Computed values

r²SCAN gives MnCo2PtN (P4/mmm) an absorption of a small sphere in water (400 to 700 nm) of 13 μm²/μm³ and an absorption of a small sphere in water (700 to 1350 nm) of 4.8 μm²/μm³.